Q: What does PBE0-D3(BJ) on r2SCAN+rVV10 geometries give for the reaction Y-O + HF → Y-F + H-O of one molecule with one Y-O bond in non-crystalline Y2O3 (at one 2.25 Å bond picked as typical, with the attacked Y bonded to 6 O, and the leaving O to 4 Y at angles of 97°, 100° and 149° to the bond) (remark: a learned potential made the glass)?
A: The computed gap of the cell at Γ (before the molecule comes) is 6.05 eV.

Q: What does PBE0-D3(BJ) on r2SCAN+rVV10 geometries give for the reaction Si-O + HBr → Si-Br + H-O of one molecule with one Si-O bond in organosilicate glass (SiCOH) with 25% of its bridges as Si-CH2-Si (Si32C16O48H32 model) (at one 1.64 Å bond picked for a low transition state, with the attacked Si bonded to 3 O and 1 C, and the leaving O to 2 Si at an angle of 135° to the bond) (remark: the glass is a bond-switching model)?
A: The computed gap of the cell at Γ (before the molecule comes) is 7.01 eV, the computed gap of the cell at Γ (with the molecule beside it, before it reacts) is 7.02 eV, the computed gap of the cell at Γ (at the transition state) is 6.71 eV and the computed gap of the cell at Γ (in the product) is 7.02 eV.

Task: estimate the PBE0-D3(BJ) on r2SCAN+rVV10 geometries result for the reaction Si-H + H2 → Si-H + H2 of one molecule with one Si-H bond in hydrogenated amorphous silicon nitride (SiN:H) with 20% H (modelled as Si44N62H26) (at one 1.48 Å bond picked as typical, with the attacked Si bonded to 1 H and 3 N, and the leaving H to 1 Si) (remark: the glass is a bond-switching model).
Answer: computed gap of the cell at Γ (before the molecule comes) 6.19 eV, computed gap of the cell at Γ (with the molecule beside it, before it reacts) 6.20 eV, computed gap of the cell at Γ (at the transition state) 5.87 eV and computed gap of the cell at Γ (in the product) 6.19 eV

Task: estimate the PBE0-D3(BJ) on r2SCAN+rVV10 geometries result for the reaction Si-N + H2O → Si-OH + H-N of one molecule with one Si-N bond in non-crystalline Si4O5N2 (at one 1.73 Å bond picked as typical, with the attacked Si bonded to 2 O and 2 N, and the leaving N to 3 Si at angles of 131° and 131° to the bond) (remark: a learned potential made the glass; the attacked bond doesn't fully break; a higher saddle may lie on the way).
Answer: computed gap of the cell at Γ (at the transition state) 5.92 eV

Task: estimate the PBE0-D3(BJ) on r2SCAN+rVV10 geometries result for the reaction Si-O + H2 → Si-H + H-O of one molecule with one Si-O bond in non-crystalline SiO2 (at one 1.63 Å bond picked as typical, with the attacked Si bonded to 4 O, and the leaving O to 2 Si at an angle of 128° to the bond) (remark: a learned potential made the glass).
Answer: computed gap of the cell at Γ (before the molecule comes) 8.24 eV, computed gap of the cell at Γ (with the molecule beside it, before it reacts) 8.29 eV, computed gap of the cell at Γ (at the transition state) 7.22 eV and computed gap of the cell at Γ (in the product) 7.76 eV

Task: estimate the PBE0-D3(BJ) on r2SCAN+rVV10 geometries result for the reaction Si-N + H2O → Si-OH + H-N of one molecule with one Si-N bond in non-crystalline Si2N2O (at one 1.75 Å bond picked as typical, with the attacked Si bonded to 4 N, and the leaving N to 3 Si at angles of 109° and 121° to the bond) (remark: a learned potential made the glass).
Answer: computed gap of the cell at Γ (before the molecule comes) 5.91 eV and computed gap of the cell at Γ (with the molecule beside it, before it reacts) 6.00 eV

Task: estimate the r2SCAN+rVV10 result for the reaction Ge-S + HF → Ge-F + H-S of one molecule with one Ge-S bond in non-crystalline GeS2 (at one 2.35 Å bond picked for a low transition state, with the attacked Ge bonded to 2 S, and the leaving S to 2 Ge at an angle of 83° to the bond) (remark: a learned potential made the glass).
Answer: computed gap of the cell at Γ (before the molecule comes) 1.96 eV and computed gap of the cell at Γ (with the molecule beside it, before it reacts) 2.03 eV

Q: What does PBE0-D3(BJ) on r2SCAN+rVV10 geometries give for the reaction Si-N + NH3 → Si-NH2 + H-N of one molecule with one Si-N bond in Si-rich hydrogenated amorphous silicon nitride (a-SiN:H, 13 at.% H, Si52N56H16 supercell) (at one 1.71 Å bond picked as typical, with the attacked Si bonded to 1 H and 3 N, and the leaving N to 3 Si at angles of 115° and 118° to the bond) (remark: the glass is a bond-switching model)?
A: The computed gap of the cell at Γ (before the molecule comes) is 4.09 eV and the computed gap of the cell at Γ (with the molecule beside it, before it reacts) is 4.05 eV.

Q: What does PBE0-D3(BJ) on r2SCAN+rVV10 geometries give for the reaction Si-O + HCl → Si-Cl + H-O of one molecule with one Si-O bond in P-doped silica glass (PSG, atomic P/Si = 1/8, Si32P4O74 supercell) (at one 1.62 Å bond picked as typical, with the attacked Si bonded to 4 O, and the leaving O to 2 Si at an angle of 141° to the bond) (remark: the glass is a bond-switching model; the highest of 2 saddles)?
A: The computed gap of the cell at Γ (at the transition state) is 5.75 eV.

Q: What does r2SCAN+rVV10 give for the reaction Al-O + H2O → Al-OH + H-O of one molecule with one Al-O bond in non-crystalline Zr2Al2O7 (at one 1.75 Å bond picked for a low transition state, with the attacked Al bonded to 4 O, and the leaving O to 2 Al and 1 Zr at angles of 108° and 112° to the bond) (remark: a learned potential made the glass; the molecule falls apart with no barrier; the attacked bond doesn't fully break)?
A: The computed gap of the cell at Γ (in the product) is 4.07 eV.

Task: estimate the PBE0-D3(BJ) on r2SCAN+rVV10 geometries result for the reaction Si-OH + H2 → Si-H + H2O of one molecule with one Si-OH bond in amorphous Si36O75H6 cell representing SiO2 with one OH per six silicon atoms (at one 1.6 Å bond picked for a low product, with the attacked Si bonded to 4 O, and the leaving O to 1 H and 1 Si at an angle of 118° to the bond) (remark: the glass is a bond-switching model; the highest of 2 saddles).
Answer: computed gap of the cell at Γ (at the transition state) 7.09 eV

Q: What does PBE0-D3(BJ) on r2SCAN+rVV10 geometries give for the reaction Hf-O + H2O → Hf-OH + H-O of one molecule with one Hf-O bond in amorphous HfAl2O5 (at one 3.89 Å bond picked for a low transition state and for a low product, with the attacked Hf bonded to 6 O, and the leaving O to 1 Al and 2 Hf at angles of 64°, 67° and 134° to the bond) (remark: a learned potential made the glass)?
A: The computed gap of the cell at Γ (before the molecule comes) is 6.34 eV and the computed gap of the cell at Γ (with the molecule beside it, before it reacts) is 6.53 eV.

Q: What does PBE0-D3(BJ) on r2SCAN+rVV10 geometries give for the reaction Si-O + H2 → Si-H + H-O of one molecule with one Si-O bond in low-k organosilicate glass (SiCOH) with a 1:3 CH3:Si ratio (Si30C10O55H30 supercell) (at one 1.63 Å bond picked for a low product, with the attacked Si bonded to 3 O and 1 C, and the leaving O to 2 Si at an angle of 145° to the bond) (remark: the glass is a bond-switching model)?
A: The computed gap of the cell at Γ (before the molecule comes) is 7.95 eV, the computed gap of the cell at Γ (with the molecule beside it, before it reacts) is 8.00 eV, the computed gap of the cell at Γ (at the transition state) is 6.97 eV and the computed gap of the cell at Γ (in the product) is 7.84 eV.

Q: What does PBE0-D3(BJ) on r2SCAN+rVV10 geometries give for the reaction Si-O + HF → Si-F + H-O of one molecule with one Si-O bond in non-crystalline MgSiO3 (at one 1.62 Å bond picked as typical, with the attacked Si bonded to 4 O, and the leaving O to 1 Si and 2 Mg at angles of 98° and 130° to the bond) (remark: a learned potential made the glass)?
A: The computed gap of the cell at Γ (before the molecule comes) is 6.43 eV, the computed gap of the cell at Γ (with the molecule beside it, before it reacts) is 6.50 eV and the computed gap of the cell at Γ (in the product) is 6.35 eV.

Task: estimate the r2SCAN+rVV10 result for the reaction Ta-N + H2O → Ta-OH + H-N of one molecule with one Ta-N bond in non-crystalline Ta3N5 (at one 2.17 Å bond picked as typical, with the attacked Ta bonded to 7 N, and the leaving N to 3 Ta at angles of 98° and 100° to the bond) (remark: a learned potential made the glass; the molecule falls apart with no barrier; the attacked bond doesn't fully break).
Answer: computed gap of the cell at Γ (in the product) 1.57 eV

Task: estimate the PBE0-D3(BJ) on r2SCAN+rVV10 geometries result for the reaction Mg-O + H2O → Mg-OH + H-O of one molecule with one Mg-O bond in non-crystalline MgAl2O4 (at one 1.97 Å bond picked for a low transition state, with the attacked Mg bonded to 5 O, and the leaving O to 1 Al and 2 Mg at angles of 94° and 137° to the bond) (remark: a learned potential made the glass).
Answer: computed gap of the cell at Γ (before the molecule comes) 5.84 eV

Q: What does PBE0-D3(BJ) on r2SCAN+rVV10 geometries give for the reaction Si-H + H2 → Si-H + H2 of one molecule with one Si-H bond in hydrogenated amorphous silicon, with 10% H (modelled as H12Si108) (at one 1.49 Å bond picked for a low transition state, with the attacked Si bonded to 2 H and 2 Si, and the leaving H to 1 Si) (remark: a learned potential made the glass)?
A: The computed gap of the cell at Γ (before the molecule comes) is 2.33 eV, the computed gap of the cell at Γ (with the molecule beside it, before it reacts) is 2.33 eV and the computed gap of the cell at Γ (in the product) is 2.33 eV.

Task: estimate the PBE0-D3(BJ) on r2SCAN+rVV10 geometries result for the reaction Si-C + H2 → Si-H + H-C of one molecule with one Si-C bond in hydrogenated amorphous silicon-carbon alloy (a-SiC:H) with 42 at.% H (model composition Si40C44H60) (at one 1.88 Å bond picked as typical, with the attacked Si bonded to 4 C, and the leaving C to 2 H and 2 Si at angles of 107°, 108° and 111° to the bond) (remark: the glass is a bond-switching model).
Answer: computed gap of the cell at Γ (before the molecule comes) 4.32 eV, computed gap of the cell at Γ (with the molecule beside it, before it reacts) 4.32 eV, computed gap of the cell at Γ (at the transition state) 4.31 eV and computed gap of the cell at Γ (in the product) 4.36 eV

Q: What does PBE0-D3(BJ) on r2SCAN+rVV10 geometries give for the reaction Si-F + HCl → Si-Cl + HF of one molecule with one Si-F bond in 7 at.% F-doped silica glass (SiOF) modeled as Si36F8O68 (at one 1.58 Å bond picked as typical, with the attacked Si bonded to F at 1.58, O at 1.60, O at 1.60 and O at 1.63 Å, and the leaving F to 1 Si) (remark: the glass is a bond-switching model)?
A: The computed gap of the cell at Γ (before the molecule comes) is 8.45 eV, the computed gap of the cell at Γ (with the molecule beside it, before it reacts) is 7.78 eV, the computed gap of the cell at Γ (at the transition state) is 8.15 eV and the computed gap of the cell at Γ (in the product) is 8.20 eV.

Task: estimate the PBE0-D3(BJ) on r2SCAN+rVV10 geometries result for the reaction Ti-O + H2 → Ti-H + H-O of one molecule with one Ti-O bond in non-crystalline TiO2 (at one 1.83 Å bond picked for a low transition state, with the attacked Ti bonded to 6 O, and the leaving O to 2 Ti at an angle of 146° to the bond) (remark: a learned potential made the glass; reducing the cations instead may be far more favourable; the attacked bond doesn't fully break).
Answer: computed gap of the cell at Γ (in the product) 4.39 eV

Q: What does PBE0-D3(BJ) on r2SCAN+rVV10 geometries give for the reaction B-C + H2O → B-OH + H-C of one molecule with one B-C bond in non-crystalline SiBCN with 8 atom % H (represented by Si28B24N54C8H10) (at one 1.64 Å bond picked for a low transition state and for a low product, with the attacked B bonded to 1 N and 2 C, and the leaving C to 2 B and 2 Si at angles of 91°, 117° and 121° to the bond) (remark: the glass is a bond-switching model; this glass's gap and easiest reactions may be those of defects; the molecule splits at another bond first)?
A: The computed gap of the cell at Γ (in the product) is 3.80 eV.

Task: estimate the r2SCAN+rVV10 result for the reaction Hf-O + HF → Hf-F + H-O of one molecule with one Hf-O bond in non-crystalline HfO2 (at one 2.17 Å bond picked as typical, with the attacked Hf bonded to 7 O, and the leaving O to 4 Hf at angles of 101°, 106° and 130° to the bond) (remark: a learned potential made the glass).
Answer: computed gap of the cell at Γ (before the molecule comes) 4.43 eV

Q: What does PBE0-D3(BJ) on r2SCAN+rVV10 geometries give for the reaction P=O + NH3 → P(NH2)-OH of one molecule with one P=O bond in Si28B6P4O75 glass (a borophosphosilicate with Si, B and P in the atomic proportions 14:3:2) (at one 1.45 Å bond picked for a low transition state, with the attacked P bonded to O at 1.45, O at 1.56, O at 1.57 and O at 1.58 Å, and the double bond's O to P at 1.45 Å, the 1st of 2 such) (remark: the glass is a bond-switching model)?
A: The computed gap of the cell at Γ (before the molecule comes) is 7.77 eV, the computed gap of the cell at Γ (with the molecule beside it, before it reacts) is 6.74 eV, the computed gap of the cell at Γ (at the transition state) is 6.74 eV and the computed gap of the cell at Γ (in the product) is 6.59 eV.

Q: What does PBE0-D3(BJ) on r2SCAN+rVV10 geometries give for the reaction Si-N + H2S → Si-SH + H-N of one molecule with one Si-N bond in non-crystalline Si3N4 (at one 1.74 Å bond picked as typical, with the attacked Si bonded to 4 N, and the leaving N to 3 Si at angles of 109° and 130° to the bond) (remark: a learned potential made the glass; the attacked bond doesn't fully break)?
A: The computed gap of the cell at Γ (at the transition state) is 4.66 eV and the computed gap of the cell at Γ (in the product) is 5.00 eV.